Compound, Symmetry, System, Functional, V/N [Å3/atom]
WTiSi₂C₄, No. 156, P3m1 order with 10% unlike pairs, DFT (r2SCAN), 12
quaternary Heusler CrFeCoGe, F-43m, -, DFT (PBEsol), 11
W3CrO12, Cm, -, DFT (r2SCAN), 14
Li₂AgAsSeS₃, No. 8, -2.4% biaxial strain in the (100) plane, MACE-MPA-0 (machine-learned potential), 22